First-principles data

Crystal; Case; Method; Remark; Final-state energy referenced to the neutral site and a free hydrogen atom [eV]
O vacancy near the interface of SiO2 on the (0001) and (000-1) faces of 4H-SiC; 3.5 Å into the amorphous SiO2 from interface 1, the Si face, (0001), of 4H-SiC against SiO2, total charge 0, reaction: Si-Si + a free H atom → Si• + H-Si, or a bridge of H; HISS; "one path at one site in one model; the products have a lower arrangement; not checked against measurements"; -1.82